{"formula": "BiRuO3", "sg": "R3c", "xc": "AM05", "remark": "doubtful", "density of states N(E) averaged over approximately E_F ± 0.4 eV [states/eV per atom]": 0.628}